Computed values

Formula  System  Method  Remark  Core-level C 1s binding-energy shift (relative to C bonded to 3 H and C in gaseous Zr(NEtMe)4) [eV]
alpha-quartz SiO₂(0001) bearing 9.7 geminal silanol groups per square nanometer  C atom (in C12H33N4Zr; bonded to 3 H and C; C-C 1.52 Å; one of 3 alike) of reacted Zr(NEtMe)4 (turned into C12H33N4Zr (with H from the slab, on O)), coverage 0.70 per nm²  PBEsol ΔSCF on r2SCAN+rVV10 geometries  not checked against measurements; other products may be lower  -0.10